Calculated properties

crystal & symmetry & case & theory & result \\
\hline
ordered Ge₀.₅Si₂.₅C & P3m1 & - & DFT-HSE06 & electronic density of states near the Fermi level (within about 0.4 eV) 0.132 states/eV per atom \\
Sc₂ZrS₃ & P6₃/mmc & neutral S self-interstitial (Sᵢ), simulation box of 36 atoms & HISS & electronic density of states near the Fermi level (within about 0.4 eV) 0.356 states/eV per atom \\
TaZn₂Ga₄ & I4/mmm & neutral vacancy on the Ta sublattice (V_Ta), simulation box of 28 atoms & DFT-HSE06 & electronic density of states near the Fermi level (within about 0.4 eV) 0.172 states/eV per atom \\
Sc6Au5Ga & C2/m & neutral Au vacancy (12-fold site), 36-atom cell & DFT-HSE06 & electronic density of states near the Fermi level (within about 0.4 eV) 0.495 states/eV per atom \\
ordered WGe₀.₂Si₁.₈ & I4mm & Nb on the W site (Nb_W) (site 1 of 5), x_Nb = 20% & r²SCAN+SOC & electronic density of states near the Fermi level (within about 0.4 eV) 0.176 states/eV per atom \\
Sr₂TiRuO₆ & Fm3̄m & vanadium on the Ru site, 1-in-4 replacement & DFT-PBEsol & electronic density of states near the Fermi level (within about 0.4 eV) 0.252 states/eV per atom; spin polarisation of the electronic states near the Fermi level -50.97 %; total spin moment per cell 4.935 μ_B; largest atomic spin magnetic moment 0.996 μ_B \\
MgCdHf₂Pt₃ & Pm & - & TASK & electronic density of states near the Fermi level (within about 0.4 eV) 0.293 states/eV per atom \\
Sr₂Rh₄Sn₃Sb & P4̄m2 & neutral vacancy on the Sn sublattice (V_Sn) (4-fold site), simulation box of 30 atoms & r²SCAN+SOC & electronic density of states near the Fermi level (within about 0.4 eV) 0.560 states/eV per atom \\
Ag14GaGe & Amm2 & neutral Ag vacancy (site 3 of 7), 32-atom cell & DFT-PBEsol & electronic density of states near the Fermi level (within about 0.4 eV) 0.294 states/eV per atom \\
ordered Zr₂Ga₀.₅Al₀.₅ & P4/mcc & Pb on the Ga site (Pb_Ga), 1-in-4 replacement & SCAN+rVV10 & electronic density of states near the Fermi level (within about 0.4 eV) 0.991 states/eV per atom \\
HgSb2 & P-3m1 & - & rev-vdW-DF2 & electronic density of states near the Fermi level (within about 0.4 eV) 0.353 states/eV per atom \\
LaOs₂B₂ & Fddd & neutral La antisite on the Os site (La_Os), simulation box of 30 atoms & DFT-PBEsol & electronic density of states near the Fermi level (within about 0.4 eV) 0.345 states/eV per atom \\
ZrMo₂Se₄Te₂ & - & freestanding sheet & DFT-PBEsol & electronic density of states near the Fermi level (within about 0.4 eV) 0.454 states/eV per atom \\
Ca₂HfTaN₄ & P2/m & neutral N self-interstitial (Nᵢ), simulation box of 32 atoms & r²SCAN+D3(BJ) & electronic density of states near the Fermi level (within about 0.4 eV) 0.191 states/eV per atom \\
D019 Fe3Ge & P63/mmc & Ni substituting for Fe, 16.7% Ni & MS0 & electronic density of states near the Fermi level (within about 0.4 eV) 0.545 states/eV per atom; spin polarisation of the electronic states near the Fermi level -8.86 %; total spin moment per cell 12.46 μ_B; largest atomic spin magnetic moment 2.578 μ_B \\
C14 Laves phase ScTc₂ & P6₃/mmc & Mg on the Sc site (Mg_Sc), 1-in-12 replacement & r²SCAN+SOC & electronic density of states near the Fermi level (within about 0.4 eV) 0.811 states/eV per atom \\
TaSn2S3Se3 & P3m1 & Te substituting for Se (site 1 of 3), 1 in 12 & mTASK & electronic density of states near the Fermi level (within about 0.4 eV) 0.216 states/eV per atom \\
C54 titanium disilicide & - & Sb on the Ti site (Sb_Ti), 1-in-12 replacement & DFT-r2SCAN & electronic density of states near the Fermi level (within about 0.4 eV) 0.368 states/eV per atom \\
HfZrSn & P4/nmm & Pb on the Sn site (Pb_Sn), 1-in-8 replacement & WC & electronic density of states near the Fermi level (within about 0.4 eV) 0.814 states/eV per atom \\
ScOsGe & P6̄2m & As on the Ge site (As_Ge) (next to 6 Os and 3 Sc), 1-in-9 replacement & DFT (LDA) & electronic density of states near the Fermi level (within about 0.4 eV) 0.355 states/eV per atom \\
BaPtSnGe₂ & I4mm & Ag on the Pt site (Ag_Pt), 1-in-5 replacement & DFT-PBEsol & electronic density of states near the Fermi level (within about 0.4 eV) 0.349 states/eV per atom \\
ordered Sr₀.₃₇₅Ca₀.₆₂₅ & Cmmm & - & DFT (LDA) & electronic density of states near the Fermi level (within about 0.4 eV) 1.339 states/eV per atom \\
FeNi₁₄Si & P4/mmm & neutral vacancy on the Ni sublattice (V_Ni) (site 1 of 5), simulation box of 32 atoms & optPBE-vdW & electronic density of states near the Fermi level (within about 0.4 eV) 1.252 states/eV per atom; spin polarisation of the electronic states near the Fermi level -42.41 %; total spin moment per cell 17.25 μ_B; largest atomic spin magnetic moment 2.668 μ_B \\
Ca2SnSb2 & C2/m & - & v2-sregTM & electronic density of states near the Fermi level (within about 0.4 eV) 0.371 states/eV per atom \\